[HSE06] defect complex of an oxygen vacancy and an added sulfur atom near the a-Al2O3/a-In3GaZn2O8 heterointerface, in the amorphous In3GaZn2O8, 0.4 Å away from interface 1 (remark: one site in one model; a lower structure may be missing; the passivant doesn't stay bonded at the defect; includes a wider rearrangement of the stack; an unsure charge correction; its depth differs with its charge; not checked against measurements): E_bind of S (isolated-atom reference, positive = stable against loss of the atom), E_F at the amorphous In3GaZn2O8 VBM = 10.08 eV, E_b(S) at E_F = midgap of a-In3GaZn2O8 (vs. free S atom, E_b > 0 means bound) = 5.56 eV
[HISS] SiO2 on Si(001), model 3, Si dangling bond (backed by three Si, a centre of the Pb family) with added S near the interface, distance from interface 1 into the Si: 0.9 Å (remark: one site in one model; the site was built around H, so may be tight; a lower structure may be missing; the passivant also bonds to other atoms; its rebonding leaves an atom further out short of a bond; not checked against measurements): energy gain on capture of a free S atom (positive if bound) without change of the charge state +1 = 4.26 eV, energy gain on capture of a free S atom (positive if bound) without change of the charge state 0 = 3.98 eV, energy gain on capture of a free S atom (positive if bound) without change of the charge state -1 = 3.66 eV, dissociation energy to release a free S atom with the Fermi level at the VBM of Si (positive if bound) = 4.26 eV, S detachment energy to a free atom (electron chemical potential at Si midgap, positive if bound) = 3.98 eV, energy gained on binding a free sulfur atom when the Fermi level lies at the conduction band minimum of silicon = 3.76 eV
[HSE06] Ga dangling bond with three N back-bonds plus an added S atom near the interface between Si3N4 and the polar faces of GaN, Si3N4/GaN interface 1, gallium-polar (0001) orientation of the GaN, 0.6 Å into the GaN (remark: one site in one model; the defect moves or rebonds away from this site; the site was built around H, so may be tight; a lower structure may be missing; the passivant also bonds to other atoms; not checked against measurements): energy gain on capture of a free S atom (positive if bound) without change of the charge state -1 = 3.42 eV, E_bind(S) (isolated-atom reference, exothermic positive, E_F = E_CBM of GaN) = 3.42 eV
[HSE06] C dangling bond (backed by three C, a C on a Si site of the top layer) with added S near the interface of SiO2 on the polar faces of 4H-SiC (model 4), 1.1 Å deep in 4H-SiC, interface 1, Si-face (0001) 4H-SiC/SiO2 (remark: one site in one model; the site was built around H, so may be tight; a lower structure may be missing; its depth differs with its charge; not checked against measurements): energy gain on capture of a free S atom (positive if bound) without change of the charge state 0 = 1.97 eV, energy gain on capture of a free S atom (positive if bound) without change of the charge state -1 = 3.14 eV, energy gain on capture of a neutral S atom from vacuum (Fermi level at the centre of the 4H-SiC gap, positive if exothermic) = 1.97 eV, E_bind(S) (isolated-atom reference, exothermic positive, E_F = E_CBM of 4H-SiC) = 2.92 eV
[r2SCAN] S-decorated V_O near the interface of SiO2 on Si0.5Ge0.5(001) strained to match Si, at a depth of 0.3 Å in the Si0.5Ge0.5 from interface 1 (remark: one site in one model; not checked against measurements): energy gain on capture of a free S atom (positive if bound) without change of the charge state 0 = 4.92 eV, E_b vs. free S atom (E_F = E_V of Si0.5Ge0.5, positive when bound) = 4.92 eV, E_bind(S) (isolated-atom reference, exothermic positive, E_F at midgap of Si0.5Ge0.5) = 4.92 eV, E_bind(S) (isolated-atom reference, exothermic positive, E_F = E_CBM of Si0.5Ge0.5) = 4.92 eV
[HSE06] defect complex of an oxygen vacancy and an added sulfur atom near the a-HfO2/a-In2O3 heterointerface, in the amorphous HfO2, 5.4 Å away from interface 1 (remark: one site in one model; not checked against measurements): energy gain on capture of a free S atom (positive if bound) without change of the charge state +1 = 3.56 eV, energy gain on capture of a free S atom (positive if bound) without change of the charge state 0 = 5.43 eV
[HSE06] an As vacancy with added S near the interface of Al2O3 on As-terminated In0.5Ga0.5As(001), 1.1 Å into the In0.5Ga0.5As from interface 1, the upper As-terminated (001) face of In0.5Ga0.5As against Al2O3 (remark: one site in one model; not checked against measurements): energy gain on capture of a free S atom (positive if bound) without change of the charge state +1 = 5.19 eV, E_b vs. free S atom (E_F = E_V of In0.5Ga0.5As, positive when bound) = 4.85 eV, E_bind(S) (isolated-atom reference, exothermic positive, E_F at midgap of In0.5Ga0.5As) = 5.19 eV, E_bind(S) (isolated-atom reference, exothermic positive, E_F = E_CBM of In0.5Ga0.5As) = 5.19 eV